DFT results

Calculations on gaseous Mg2(C9H20NSi)4 in the saturated vapor over solid Mg2(C9H20NSi)4 (C9H20NSi has SMILES C[Si](C)(C)[N-]C1CCCCC1) (molecular crystal, space group P-1, 1 formula unit per primitive cell) with r2SCAN-D4//rev-vdW-DF2 (remark: the same calculation in rev-vdW-DF2 missed its lab check on differences between like compounds; melting and decomposition are ignored; this method overstates metal-organics' vapor pressures, on average over tenfold; a very soft mode may overstate the entropy and pressure) yield a mole fraction (at the temperature where the vapor pressure is 1 Torr) of 0.32.

Calculations on gaseous TiC10H27N3Si in the saturated vapor over solid Ti2(C6H15NSi)2(NMe2)4 (C6H15NSi has SMILES CC[Si]([N-2])(CC)CC) (molecular crystal, space group P21/c, 2 formula units per primitive cell) with r2SCAN+rVV10//rev-vdW-DF2 (remark: the same calculation in rev-vdW-DF2 missed its lab check on differences between like compounds; melting and decomposition are ignored) yield a mole fraction (at the temperature where the vapor pressure is 1 Torr) of 8.2e-14.

With rev-vdW-DF2, we obtain for gaseous Zr2(C8H13O3)2(OiPr)6 in the saturated vapor over solid Zr2(C8H13O3)2(OiPr)6 (C8H13O3 has SMILES CC([O-])=CC(=O)OC(C)(C)C) (2 formula units per primitive cell of the P-1 molecular crystal) (remark: this method missed its lab check on differences between like compounds; melting and decomposition are ignored; this method overstates metal-organics' vapor pressures, on average over tenfold; a very soft mode may overstate the entropy and pressure; this functional's sublimation energies depend on the pseudopotentials) a mole fraction (at the temperature where the vapor pressure is 1 Torr) of 0.17.

Calculations on gaseous ErC14H19O in the saturated vapor over solid Er2(OtBu)2(C5H5)4 (2 formula units per primitive cell of the P21/c molecular crystal) with r2SCAN+rVV10//rev-vdW-DF2 (remark: the same calculation in rev-vdW-DF2 missed its lab check on differences between like compounds; melting and decomposition are ignored; a very soft mode may overstate the entropy and pressure) yield a mole fraction (at the temperature where the vapor pressure is 1 Torr) of 0.96.

Calculations on gaseous Bi2F10 in the saturated vapor over solid BiF5 (chain structure, space group I4/m, 1 formula unit per primitive cell) with rev-vdW-DF2 (remark: this method missed its lab check on differences between like compounds; melting and decomposition are ignored; the crystal's bond lengths may be wrong, to judge by measurements; this functional's sublimation energies depend on the pseudopotentials) yield a mole fraction (at the temperature where the vapor pressure is 1 Torr) of 0.99.

With PBE0-D4//rev-vdW-DF2, we obtain for gaseous Au2(C10H17N2)2 in the saturated vapor over solid Au2(C10H17N2)2 (C10H17N2 has SMILES CC1(C)CC2CC(C)(C)[N-]C2=N1) (crystalline molecular solid, Pbca phase, Z = 4 per primitive cell) (remark: the same calculation in rev-vdW-DF2 missed its lab check on differences between like compounds; melting and decomposition are ignored; this method overstates metal-organics' vapor pressures, on average over tenfold) a mole fraction (at the temperature where the vapor pressure is 1 Torr) of 1.

Calculations on gaseous BiBr3 in the saturated vapor over solid BiBr3 (structure: layered, space group: C2/m, formula units per primitive cell: 2) with r2SCAN-D4//rev-vdW-DF2 (remark: the same calculation in rev-vdW-DF2 missed its lab check on differences between like compounds; melting and decomposition are ignored) yield a mole fraction (at the temperature where the vapor pressure is 1 Torr) of 1.

Calculations on gaseous ZnBr2 in the saturated vapor over solid ZnBr2 (framework structure with I41/acd symmetry and 16 formula units per primitive cell) with PBE0-D4//rev-vdW-DF2 (remark: the same calculation in rev-vdW-DF2 missed its lab check on differences between like compounds; melting and decomposition are ignored) yield a mole fraction (at the temperature where the vapor pressure is 1 Torr) of 0.99.

Calculations on gaseous GaC7H10N in the saturated vapor over solid Ga2(C5H4N)2(Me)4 (C5H4N has SMILES [c-]1ccccn1) (crystalline molecular solid, C2/c, 4 formula units per primitive unit cell, crystallographic disorder removed in the model) with r2SCAN+rVV10//rev-vdW-DF2 (remark: the same calculation in rev-vdW-DF2 missed its lab check on differences between like compounds; melting and decomposition are ignored) yield a mole fraction (at the temperature where the vapor pressure is 1 Torr) of 1.4e-06.

With r2SCAN-D4//rev-vdW-DF2, we obtain for gaseous Al2(NHtBu)2(NMe2)4 in the saturated vapor over solid Al2(NHtBu)2(NMe2)4 (2 formula units per primitive cell of the P21/c molecular crystal) (remark: the same calculation in rev-vdW-DF2 missed its lab check on differences between like compounds; melting and decomposition are ignored; this method overstates metal-organics' vapor pressures, on average over tenfold) a mole fraction (at the temperature where the vapor pressure is 1 Torr) of 1.

Calculations on gaseous VC12H28O4 in the saturated vapor over solid V2(OiPr)8 (molecular crystal, SG P-1, 1 f.u./primitive cell) with PBE0-D4//rev-vdW-DF2 (remark: the same calculation in rev-vdW-DF2 missed its lab check on differences between like compounds; melting and decomposition are ignored; this method overstates metal-organics' vapor pressures, on average over tenfold) yield a mole fraction (at the temperature where the vapor pressure is 1 Torr) of 1.

With r2SCAN+rVV10//rev-vdW-DF2, we obtain for gaseous Ti2(dmae)4(C2H4O2)2 in the saturated vapor over solid Ti2(dmae)4(C2H4O2)2 (C2H4O2 has SMILES [O-]CC[O-]) (molecular crystal, space group P-1, 1 formula unit per primitive cell) (remark: the same calculation in rev-vdW-DF2 missed its lab check on differences between like compounds; melting and decomposition are ignored) a mole fraction (at the temperature where the vapor pressure is 1 Torr) of 0.015.